gaseous Si2Cl6⁻, doublet, anion of: hexachlorodisilane (HCDS) | ωB97X-D3(BJ) | minimum Hirshfeld spin population on a terminal Cl atom bonded to the central Si: 0.03 | highest Hirshfeld spin population of any monatomic Cl ligand on the central Si atom: 0.12